Calculated properties

When gaseous Co(SiH3)(CO)⁺ (doublet, rearranged, cation of: carbonyl(silyl)cobalt) is calculated with r²SCAN-D4//ωB97X-D3(BJ), the relative electronic energy of the quartet state (doublet = 0) is 0.48 eV.